Simulation summary

- ordered PdSn0.5Ge0.5(100) (space group No. 31), thickness t = 7.1 Å: GGA-PBEsol (remark: doubtful: it includes the strain energy of another functional's geometry) surface formation energy 1.4 J/m²
- Zr2N2S(11-20) (space group No. 194), thickness t = 3.6 Å: r²SCAN (remark: doubtful: it includes the strain energy of another functional's geometry) surface formation energy 1.4 J/m²
- PtNiGe2(010) (space group No. 26), thickness t = 18.2 Å: LDA (remark: doubtful: it includes the strain energy of another functional's geometry) surface formation energy 2.0 J/m²
- Li2CaSi (space group P4/mmm), (110) surface, 7.5 Å film: SevenNet-l3i5 (machine-learned potential) surface formation energy 0.3 J/m²